First-principles data

## YAlN$_2$ (space group P3m1)
HSE06@PBE results
calculated band gap: 2.9 eV

## InAl2P3 (space group I-4m2), on the lattice of GaAl2P3
HSE06@PBE results
calculated band gap: 2.2 eV